SrHg3 (P63/mmc) by PBEsol -> E_form -0.47 eV/atom
monoclinic iridium diphosphide (P2₁/c, no. 14) by GW (G0W0@r2SCAN) -> strong optical absorption onset E_onset at 10 μm⁻¹ 2.446 eV, reflectivity R(λ = 589 nm) 38.78 %, real part of the complex refractive index at 589 nm 4.301, extinction coefficient at 589 nm 0.044, real part of the complex refractive index at 193 nm 2.378, extinction coefficient at 193 nm 2.708
monoclinic HfZn₃Al₂Ga (C2/m, no. 12) by r²SCAN -> DOS within ~0.4 eV of E_F 0.291 states/eV per atom, Hill shear modulus 54.15 GPa, Young's modulus E in the Hill approximation 134.9 GPa, enthalpy of mixing ΔH_mix from the R3̄m end members HfZn₃Ga₃ and HfZn₃Al₃ -4.057 meV atom⁻¹, Hill-averaged Poisson ratio 0.246, polycrystalline longitudinal elastic wave velocity v_l 4.917 km/s
tetragonal MgNi₂Si₂ (I4/mmm, no. 139), (100) surface, 5.7 Å thick film by PBEsol+DMFT -> largest local d moment surviving at long times in the paramagnet 0.032 μB, maximum equal-time d-shell moment 0.959 μB, quasiparticle mass enhancement factor m*/m_b 1.114
MgRh2 (Fd-3m), Ba substituting for Mg, 1 in 8 by PBEsol (remark: doubtful) -> substitutional energy 1.03 eV
tetragonal La₄Ag₃Sn (I4/mmm, no. 139) by r2SCAN+SOC -> DOS within ~0.4 eV of E_F 0.968 states/eV per atom
orthorhombic SrMg₂CrN₄ (Pmn2₁, no. 31) by SevenNet-0 (machine-learned potential) -> bulk modulus B 85 GPa
tetragonal ZrPdAg (P4/nmm, no. 129), substitutional vanadium on the Zr site, 1/8 substitution by r²SCAN -> substitutional energy 1.09 eV
tetragonal BaCaAu₂ (P4/mmm, no. 123), substitutional Hf on the Ba site, 1/8 substitution by SCAN+rVV10 -> DOS within ~0.4 eV of E_F 0.604 states/eV per atom
rhombohedral Ge₂SeTe (R3m, no. 160) by HSE06 -> calculated direct band gap 0.942 eV
monoclinic Bi₂InS₄I (C2/m, no. 12), (010) surface, 5.9 Å thick film by HSE06 -> surface energy σ 0.42 J/m2
monoclinic Cu₃SnSb (P2₁/m, no. 11) by AM05 -> DOS within ~0.4 eV of E_F 0.364 states/eV per atom